First-principles data

IrCoGa2 (space group P4/mmm), (110) surface, 6.3 Å film
functional: PBEsol
density of states within about 0.2 eV of the Fermi level: 0.743 states/eV per atom
spin polarisation near the Fermi level: -22.91 %
largest spin moment on one atom: 0.445 μB

zirconium ruthenium carbide (ZrRu$_{3}$C) (space group Pm$\bar{3}$m, cubic), Zr-site Na (Na$_{Zr}$), 1 out of 8
functional: OFR2
density of states within about 0.4 eV of the Fermi level: 0.404 states/eV per atom

Ba$_{2}$Ca$_{3}$Ag$_{2}$ intermetallic (space group C2/m, monoclinic), (110) facet, 4.2-Å-thick slab
functional: HSE03
work function: 2.47 eV

TiAl3-type Pd3In (space group I4/mmm)
functional: optB88-vdW
remark: doubtful: the average over energy may be far from the value at the Fermi level itself, and can even change the other way
density of states within about 0.4 eV of the Fermi level: 0.518 states/eV per atom

Mg$_{6}$CuGa intermetallic (space group Amm2, orthorhombic)
functional: PBEsol
density of states within about 0.4 eV of the Fermi level: 0.334 states/eV per atom

In4GaAs2Sb3 (space group I-4m2), (100) surface, 4.4 Å film
functional: HSE06
calculated smallest direct gap: 1.034 eV

CaLaPdCu intermetallic (space group F$\bar{4}$3m, cubic), neutral Ca vacancy (V$_{Ca}$), 32-atom simulation cell
functional: r2SCAN
density of states within about 0.4 eV of the Fermi level: 0.636 states/eV per atom

Cs$_{3}$K$_{3}$SSe$_{3}$Te$_{2}$ (space group R3, rhombohedral)
functional: LDA
volume: 38.1 Å³/atom

Au$_{3}$Ag$_{2}$In$_{2}$ intermetallic (space group P$\bar{1}$, triclinic), (001) facet, 19.8-Å-thick slab
functional: MS-B86bl
remark: doubtful: it includes the strain energy of another functional's geometry
surface energy: 0.72 J/m2

ilmenite-type ZnTiO3 (space group R-3), Mo substituting for Ti, 1 in 8
functional: HSE06
remark: doubtful: it includes the strain energy of another functional's geometry
substitution energy: 4.75 eV

Ge$_{10}$SiSn (space group Cm, monoclinic)
functional: r2SCAN
lattice constant a: 15.06 Å
lattice constant b: 4.035 Å
lattice constant c: 9.655 Å

Y$_{3}$Cu$_{2}$Al intermetallic (space group P4/mmm, tetragonal), (110) facet, 7.3-Å-thick slab
functional: r2SCAN
density of states within about 0.2 eV of the Fermi level: 0.886 states/eV per atom

At$_{4}$Ba$_{4}$Pb (space group C2/m, monoclinic)
functional: PET-MAD-S 1.6 (machine-learned potential)
shear modulus (Hill average): 6.20 GPa
Young's modulus (Hill average): 15.47 GPa
Poisson's ratio (Hill average): 0.248
longitudinal speed of sound in a polycrystal: 1.818 km/s
transverse speed of sound in a polycrystal: 1.053 km/s
elastic Debye temperature: 92.81 K

RhBi2 (space group P21/c), (001) surface, 6.2 Å film
functional: HSE06
density of states within about 0.2 eV of the Fermi level: 0.306 states/eV per atom

NbV$_{4}$W$_{5}$ intermetallic (space group P4/mmm, tetragonal), (110) facet, 6.5-Å-thick slab
functional: vdW-DF2
remark: doubtful
density of states within about 0.2 eV of the Fermi level: 1.143 states/eV per atom

AuCuSn3 (space group P-1), neutral Cu-on-Au antisite, 30-atom cell, from the pure elements
functional: r2SCAN
remark: doubtful: it includes the strain energy of another functional's geometry
formation energy: 0.44 eV

Mg4Zr5 (space group I4/mmm), (100) surface, 14.1 Å film
functional: PBEsol
work function: 3.39 eV

Sr$_{3}$PdSn$_{3}$Bi$_{2}$ intermetallic (space group P$\bar{6}$2m, hexagonal), (10$\bar{1}$0) facet, 14.1-Å-thick slab
functional: BEEF-vdW
remark: doubtful: it includes the strain energy of another functional's geometry
surface energy: 0.38 J/m2

C$_{3}$NTi$_{3}$V (space group R3m, rhombohedral), neutral C-on-N antisite (C$_{N}$), 32-atom simulation cell
functional: r2SCAN
density of states within about 0.4 eV of the Fermi level: 0.293 states/eV per atom

Y3Co2Ni (space group P4/mmm), (110) surface, 9.4 Å film
functional: r2SCAN
work function: 3.52 eV

As$_{2}$In$_{4}$NP (space group Pmm2, orthorhombic), In-site Al (Al$_{In}$) (next to 1 N), 1 out of 16
functional: HSEsol
calculated gap between filled and empty levels: 0.000 eV

W$_{5}$Mo$_{4}$ intermetallic (space group C2/m, monoclinic), (100) facet, 9.4-Å-thick slab
functional: r2SCAN
mean distance to the nearest neighbour: 2.641 Å
distance between the film's outermost nuclei: 7.590 Å
shortest distance between two atoms: 2.594 Å

gadolinium platinum silicide (GdPt$_{2}$Si$_{2}$) (space group P4/nmm, tetragonal), (100) facet, 4.2-Å-thick slab
functional: PBEsol
magnetic moment: 1.41 μB/atom

Pd$_{4}$Pt$_{5}$ intermetallic (space group I4/mmm, tetragonal)
functional: PET-OMat-S (machine-learned potential)
volume: 15.4 Å³/atom

gallium titanium oxide (Ga$_{2}$Ti$_{2}$O$_{7}$) (space group P2$_{1}$/c, monoclinic)
functional: GAM
hole mass (harmonic mean over directions): 1.784 m_e

RhCo$_{2}$Ni intermetallic (space group I4/mmm, tetragonal), (100) facet, 5.4-Å-thick slab
functional: r2SCAN
density of states within about 0.2 eV of the Fermi level: 0.928 states/eV per atom
spin polarisation near the Fermi level: -75.11 %
largest spin moment on one atom: 2.169 μB

titanium antimonide (TiSb$_{4}$) (space group Cmmm, orthorhombic)
functional: SevenNet-0 (machine-learned potential)
bulk modulus: 66 GPa

ZrFe$_{4}$Au intermetallic (space group F$\bar{4}$3m, cubic)
functional: r2SCAN
density of states within about 0.4 eV of the Fermi level: 0.643 states/eV per atom
spin polarisation near the Fermi level: -43.41 %
largest spin moment on one atom: 2.653 μB

indium gallium telluride (InGaTe$_{3}$) (space group P2$_{1}$/c, monoclinic)
functional: HSE06
calculated smallest direct gap: 1.382 eV

Co2Al5 (space group P63/mmc), Mn substituting for Al (next to 6 Al and 6 Co), 1 in 20
functional: PBEsol+SOC
density of states within about 0.4 eV of the Fermi level: 0.355 states/eV per atom
net spin moment of the cell: 3.24 μB
largest spin moment on one atom: 2.530 μB
largest orbital moment on one atom, in size: 0.019 μB

chalcopyrite CuGaSe$_{2}$ (space group I$\bar{4}$2d, tetragonal), Ga-site W (W$_{Ga}$), 1 out of 8
functional: r2SCAN
net spin moment of the cell: 1 μB
largest spin moment on one atom: 0.655 μB

As$_{2}$Te$_{3}$ (space group P$\bar{1}$, triclinic), As-site Bi (Bi$_{As}$), 1 out of 18
functional: rSCAN
remark: doubtful: it includes the strain energy of another functional's geometry
substitution energy: -0.54 eV